First-principles data

rMS-RPBEl gives AuBe5-type HfNi5 a formation energy of -0.34 eV per atom.
DFT (LDA) predicts that Zn4Se2STe (Pm) has a formation energy of -0.46 eV per atom.
HSE06+D3(BJ) gives Mo4S7Se (Cm) a formation energy of -1.04 eV per atom.
r²SCAN+D3(BJ) predicts that HfIn2N2 (Pm) has a formation energy of -0.57 eV per atom.
DFT-PBEsol predicts that BaAlSn (P-6m2) has a formation energy of -0.49 eV per atom.
DFT-PBEsol predicts that InPOTeSe2 (P1) has a formation energy of -0.55 eV per atom.
optB88-vdW predicts that AuGaO2 (P63/mmc) has a formation energy of -1.37 eV per atom.
r²SCAN+rVV10 gives Pb2MnO3 (Immm) (remark: not the ground state) a formation energy of -1.34 eV per atom.
PET-OMat-S (machine-learned potential) predicts that Ta2Cu (I4/mmm) has a formation energy of 0.09 eV per atom.
r²SCAN+D3(BJ) gives AgScSe2 (R-3m) a formation energy of -1.26 eV per atom.
SevenNet-l3i5 (machine-learned potential) predicts that MgZn7S2O6 (P3m1) has a formation energy of -1.36 eV per atom.
DFT-PBEsol gives Cs2HgI (Cmcm) a formation energy of -0.94 eV per atom.
DFT-HSE06 gives SrSn4Se5 (Immm) a formation energy of -0.75 eV per atom.
vdW-DF-C09 gives HfMoSi (Ima2) a formation energy of -0.56 eV per atom.
LAK predicts that BaAg2SnS2Se2 (C2) (remark: doubtful: it includes the strain energy of another functional's geometry) has a formation energy of -0.93 eV per atom.
vdW-DF3-opt1 predicts that K2HfF4Cl2 (C2/m) has a formation energy of -3.12 eV per atom.